| Crystal | Space group | Functional | Remark | Energy of mixing from MoSn2 and WSn2 in the P6222 structure [meV/atom] |
|---|---|---|---|---|
| MoW$_{2}$Sn$_{6}$ | C222 | PBE | doubtful: it includes the strain energy of another functional's geometry | -2.774 |